DFT results

Crystal	System	Method	Trap level Et − Ev (-1/-3) [eV]	Trap depth Ec − Et (-1/-3) [eV]	Trap level Et − Ev (-3/-4) [eV]	Trap depth Ec − Et (-3/-4) [eV]	Trap level Et − Ev (-4/-5) [eV]	Trap depth Ec − Et (-4/-5) [eV]
tilasite (CaMg(AsO4)F)	As monovacancy (V_As)	HSE06	4.28	2.04	5.51	0.81	5.53	0.79